HgZnSeTe (R3m)
functional: Stillinger-Weber (force field)
remark: without LO-TO splitting
highest phonon wavenumber at q = 0 (without LO–TO splitting): 291 cm-1

Li₂NbSbO₆ (R3)
functional: optB88-vdW
average volume per atom: 11 A^3/atom

hexagonal CsMgCl3 (P63/mmc), -1.5% biaxial strain in the (0001) plane
functional: GGA-PBE
min. optical phonon freq. at Γ (imag. as negative): 31.60 cm-1

hexagonal diamond (C)
functional: GGA-PBEsol
elastic constant C33: 1337 GPa
elastic constant C44: 462.4 GPa

ZnMn₂Te₄ (Fd-3m)
functional: GGA-PBE
average volume per atom: 27 A^3/atom

Ga₂NP (P3m1)
functional: MACE-MPA-0 (machine-learned potential)
min. optical phonon freq. at Γ (imag. as negative): 89.62 cm-1

Bi₂RuFeO₆ (Pmm2)
functional: DFT-LDA
remark: doubtful
electronic DOS in a window of about ±0.2 eV centered on the Fermi energy: 0.438 states/eV per atom
near-E_F spin polarization: -57.17 %
maximum local spin moment: 3.425 μ_B

MgCdGe₂P₄ (I-4)
functional: RPBE
average volume per atom: 23 A^3/atom

Cs₂Ba₂Cl₃Br₃ (Pmm2)
functional: PET-MAD-S 1.6+D3(BJ) (machine-learned potential)
average volume per atom: 45 A^3/atom

CuAu-ordered GaAlAs₂ (P-4m2)
functional: GGA-PBE
average volume per atom: 24 A^3/atom

h-BN, -1.6% axial strain in the [11-20] direction
functional: rev-vdW-DF2
energy relative to the unstrained structure: 6.265 meV atom⁻¹
uniaxial stress (tension positive): -13.92 GPa

In₂TlGaTe₄ (I222), (100) biaxial strain, ε = -2.4%
functional: PET-OMat-S (machine-learned potential)
average volume per atom: 32 A^3/atom

10H-SiC (P3m1)
functional: GGA-PBEsol
min. optical phonon freq. at Γ (imag. as negative): 89.54 cm-1
orientationally averaged electronic relative permittivity ε_r,∞: 7.188
experimental value: SiC (phase not stated): electronic permittivity = 6.7 (table mostly at 300 K)

Ga₃AlO₆ (Cm), (001) biaxial strain, ε = -1%
functional: DFT-LDA
hole eff. mass (directional harmonic avg.): 2.916 m_0

Al₂SeS (P-6m2), (0001) biaxial strain, ε = +0.75%
functional: PBE+D3(BJ)
energy relative to the unstrained structure: 0.943 meV atom⁻¹
mean biaxial stress (tension positive): 0.912 GPa

ZrNbC₂ (Pmmn)
functional: optB88-vdW
remark: doubtful: it includes the strain energy of another functional's geometry
heat of formation: -0.9 eV/atom

Sr2GaMnO5F (Pmmm), +3% shear strain between [100] and [001]
functional: r²SCAN
remark: not the ground state
theoretical bandgap: 0.0 eV

NbSeTe (P-3m1)
functional: PBE+D3(BJ)
electronic DOS in a window of about ±0.2 eV centered on the Fermi energy: 0.995 states/eV per atom
elastic constant C11: 121.9 GPa
elastic constant C12: 34.42 GPa
elastic constant C13: 18.29 GPa
elastic constant C33: 60.90 GPa
elastic constant C44: -6.47 GPa

BaLiTeF (P4/nmm)
functional: r²SCAN
average volume per atom: 25 A^3/atom

Ni (Fm-3m), +1.6% uniaxial strain along [001], other dimensions held
functional: SCAN
magnetic moment per atom: 0.8 Bohr magnetons per atom
experimental value: unstrained Ni (fcc, Fm-3m): saturation moment per atom = 0.6 μB

NbPO₅ (Cc)
functional: optB88-vdW
remark: doubtful: the cell's symmetry or starting geometry may have kept it from a lower structure
hole eff. mass (directional harmonic avg.): 1.695 m_0

InGaSb₂ (P3m1)
functional: GGA-PBEsol
average volume per atom: 32 A^3/atom

Ag₃NbS₄ (P-43m)
functional: GGA-PBE
K_0: 22 GPa

GeS, 2D form
functional: r²SCAN
IP: 4.7 eV